Q: What does r²SCAN give for Cu substituting for Ag in Mo5Ag2 (I4/mmm) (1 in 10)?
A: The substitution energy is -0.3 eV.

Q: What does r2SCAN+SOC give for a Cd-on-Zr substitution (Cd_Zr) in β-zirconium monosilicide (dopant: Cd, 25%)?
A: The density of states within about 0.4 eV of the Fermi level is 0.425 states/eV per atom.